Calculated properties

r2SCAN+rVV10 run on AgInSeS in Cc, no. 9, (Ag_In + In_Ag) defect complex, charge: 0 finished: site-exchange energy for two neighboring atoms = 1.11 eV
DFT-r2SCAN run on Ca2AuZn7 in P-4m2, no. 115, (Au_Zn + Zn_Au) defect complex, charge: 0 finished: site-exchange energy for two neighboring atoms = -0.16 eV
DFT-r2SCAN run on EuZnGe in P63/mmc, Ge and Zn on each other's sites, charge: 0 finished: site-exchange energy for two neighboring atoms = 0.85 eV
DFT-r2SCAN run on Nb3B4 in Immm, no. 71, (B_Nb + Nb_B) defect complex, charge: 0 (remark: ends as another defect, in which an exchanged atom lies far from the site that it was given) finished: site-exchange energy for two neighboring atoms = 8.55 eV
DFT-r2SCAN run on hexagonal gallium phosphide, (Ga_P + P_Ga) defect complex, charge: 0 finished: site-exchange energy for two neighboring atoms = 3.08 eV
DFT-r2SCAN run on Ge3Si13 in P1, no. 1, (Ge_Si + Si_Ge) defect complex, charge: 0 finished: site-exchange energy for two neighboring atoms = -0.01 eV
DFT-r2SCAN run on chalcopyrite CdGeP2 in I-42d, Cd and Ge on each other's sites, charge: 0 finished: site-exchange energy for two neighboring atoms = 1.60 eV
DFT-r2SCAN run on HP2-silicon disulfide, (S_Si + Si_S) defect complex, charge: 0 (remark: ends as another defect, in which an exchanged atom lies far from the site that it was given) finished: site-exchange energy for two neighboring atoms = 4.82 eV
DFT-r2SCAN run on CaPtGa2 in Cmcm, Ga and Pt on each other's sites, charge: 0 finished: site-exchange energy for two neighboring atoms = 1.14 eV
DFT-r2SCAN run on HfZrO4 in Cmmm, Hf and Zr on each other's sites, charge: 0 finished: site-exchange energy for two neighboring atoms = -0.01 eV
r2SCAN+rVV10 run on Cd3ZnTe4 in P-43m, Cd and Zn on each other's sites, charge: 0 finished: site-exchange energy for two neighboring atoms = -0.02 eV
DFT-r2SCAN run on lanthanum dicyanamide in Cmcm, no. 63, (C_N + N_C) defect complex, charge: 0 finished: site-exchange energy for two neighboring atoms = 1.85 eV
DFT-r2SCAN run on Sc2O in I41/amd, no. 141, (O_Sc + Sc_O) defect complex, charge: 0 (remark: ends as another defect, in which an exchanged atom lies far from the site that it was given) finished: site-exchange energy for two neighboring atoms = 6.71 eV
r2SCAN+U run on CrVO4-type titanium(III) phosphate in Cmcm, no. 63, (O_P + P_O) defect complex, charge: 0 (remark: ends as another defect, in which an exchanged atom lies far from the site that it was given) finished: site-exchange energy for two neighboring atoms = 11.10 eV
DFT-r2SCAN run on Hf3AlN in Cmcm, Al and Hf on each other's sites, charge: 0 finished: site-exchange energy for two neighboring atoms = 3.53 eV
DFT-r2SCAN run on Sr9Sn3O2 in P-3m1, no. 164, (Sn_Sr + Sr_Sn) defect complex, charge: 0 finished: site-exchange energy for two neighboring atoms = 4.12 eV
DFT-r2SCAN run on Ca9In3O2 in C2/m, Ca and In on each other's sites, charge: 0 finished: site-exchange energy for two neighboring atoms = 2.37 eV
DFT-r2SCAN run on potassium nitrite in Cm, no. 8, (N_O + O_N) defect complex, charge: 0 finished: site-exchange energy for two neighboring atoms = 3.63 eV
DFT-r2SCAN run on MnCoGe in Pnma, Co and Mn on each other's sites, charge: 0 finished: site-exchange energy for two neighboring atoms = 1.37 eV
DFT-r2SCAN run on CaGa in Cmcm, no. 63, (Ca_Ga + Ga_Ca) defect complex, charge: 0 finished: site-exchange energy for two neighboring atoms = 2.29 eV
DFT-r2SCAN run on weberite-type Gd3NbO7 in Cmcm, no. 63, (Gd_Nb + Nb_Gd) defect complex, charge: 0 finished: site-exchange energy for two neighboring atoms = 1.34 eV
DFT-r2SCAN run on UPt3 in P63/mmc, Pt and U on each other's sites, charge: 0 finished: site-exchange energy for two neighboring atoms = 3.64 eV
DFT-r2SCAN run on Hf2ZrC3 in P-3m1, no. 164, (Hf_Zr + Zr_Hf) defect complex, charge: 0 finished: site-exchange energy for two neighboring atoms = 0.01 eV
DFT-r2SCAN run on Zr6Rh7Al16 in Fm-3m, no. 225, (Al_Rh + Rh_Al) defect complex, charge: 0 finished: site-exchange energy for two neighboring atoms = 1.42 eV
DFT-r2SCAN run on Ge7Si25 in P1, no. 1, (Ge_Si + Si_Ge) defect complex, charge: 0 finished: site-exchange energy for two neighboring atoms = -0.01 eV
DFT-r2SCAN run on rock-salt zirconium carbide in Fm-3m, no. 225, (C_Zr + Zr_C) defect complex, charge: 0 (remark: ends as another defect, in which an exchanged atom lies far from the site that it was given) finished: site-exchange energy for two neighboring atoms = 16.85 eV
DFT-r2SCAN run on rhodium phosphate in Imma, no. 74, (O_P + P_O) defect complex, charge: 0 (remark: ends as another defect, in which an exchanged atom lies far from the site that it was given) finished: site-exchange energy for two neighboring atoms = 7.01 eV
DFT-r2SCAN run on Zr5Sn3O in P63/mcm, no. 193, (Sn_Zr + Zr_Sn) defect complex, charge: 0 finished: site-exchange energy for two neighboring atoms = 4.04 eV
r2SCAN+rVV10 run on BaC2O4·2H2O in P21/c, C and O on each other's sites, charge: 0 (remark: ends as another defect, in which an exchanged atom lies far from the site that it was given) finished: site-exchange energy for two neighboring atoms = 4.79 eV
r2SCAN+rVV10 run on Cd2Zn2TeSe3 in C2, Cd and Zn on each other's sites, charge: 0 finished: site-exchange energy for two neighboring atoms = 0.10 eV
r2SCAN+rVV10 run on luzonite-type InGa3As4, (Ga_In + In_Ga) defect complex, charge: 0 finished: site-exchange energy for two neighboring atoms = -0.12 eV
DFT-r2SCAN run on Ca3InP3 in Pnma, Ca and In on each other's sites, charge: 0 finished: site-exchange energy for two neighboring atoms = 1.33 eV